1. ordered Ge₀.₂₅Si₀.₇₅ (Cm): LDA atomic volume 20.9 Å³/atom
2. CoIrNi₂Si₄ (P2₁/m): PBE atomic volume 12.8 Å³/atom